Simulation summary

| compound | space group | case | functional | remark | result |
|---|---|---|---|---|---|
| wurtzite AlN | P63mc | Si on Al's site next to Zr on Al's site, charge +1, spin 1/2, about C1 symmetry, nucleus: N with 3 Al at 1.86 to 1.88 Å and 1 Zr at 2.20 Å, 2.2 Å from the atom with the most spin | PBEsol on HSE06 geometries | - | ¹⁴N Fermi contact hyperfine constant -2.19 MHz; ¹⁴N dipolar HFCC A_dip (A∥ = A_iso + 2A_dip) 1.43 MHz; ¹⁴N nuclear quadrupole coupling constant 0.42 MHz; site spin magnetisation (Voronoi-cell integration) 0.049 electrons |
| h-BN | P63/mmc | C on B's site next to a vacancy of B, at the measured lattice, charge 0, spin 1, about Cs symmetry, nucleus: N with 2 B at 1.40 Å, with the most spin | hybrid DFT (HSE06) | not fully relaxed | ¹⁴N Fermi contact hyperfine constant 44.1 MHz; ¹⁴N dipolar HFCC A_dip (A∥ = A_iso + 2A_dip) 19.6 MHz; ¹⁴N nuclear quadrupole coupling constant 4.06 MHz; quadrupole asymmetry parameter 0.21; site spin magnetisation (Voronoi-cell integration) 0.798 electrons; spin-up minus spin-down s occupation in the atom's PAW sphere 0.041 electrons |
| GaN (gallium(III) nitride) | - | Mn–Ca complex (MnGa–CaGa), charge +1, spin 1, about Cs symmetry, nucleus: N with 1 Mn at 1.82 Å and 3 Ga at 2.02 to 2.03 Å, 1.82 Å from the atom with the most spin, mean of 2 alike | r2SCAN on HSE06 geometries | in a test radical the isotropic part was over 25% off the all-electron value | ¹⁴N Fermi contact hyperfine constant -1.29 MHz; ¹⁴N dipolar HFCC A_dip (A∥ = A_iso + 2A_dip) -1.55 MHz |